Crystal	Functional	Shortest distance across [Å]	Interface dipole [eV]
Ta2GaC (0001) on a MgO (100) substrate	r2SCAN+rVV10	2.48	2.58